| Crystal | Case | Functional | Remark | Result |
|---|---|---|---|---|
| the aqueous cleavage of the Sb-O bond of Sb(OH)2-OSb(OH)2 (a cluster model of the native oxide of a III-V compound of Sb) by H3PO4 | 3 further explicit waters, etchant at 1 mol/L, associative path | ωB97M-V/C-PCM//B3LYP-D4 | this method missed its lab check | Gibbs free energy of the reactant complex relative to the separated reactants at 25 °C 31.0 kJ mol⁻¹; G(TS1) − G(separated reactants) for Sb–O bond formation with H transfer at 25 °C 40.4 kJ mol⁻¹; ΔG(separated reactants → intermediate adduct) at 25 °C 6.1 kJ mol⁻¹; Gibbs energy ΔG of the post-reactive complex relative to the reactants at infinite separation (25 °C) 25.7 kJ mol⁻¹ |
| sapphire (aluminium oxide) | C<sub>Al</sub>-C<sub>Al</sub>, charge -4, C1 symmetry, local vibrational mode: the highest of 5, shared by the defect's C and C | RPBE at r2SCAN's lattice | its lab check passed, but had no case like this | harmonic vibrational wavenumber 1823 cm-1 |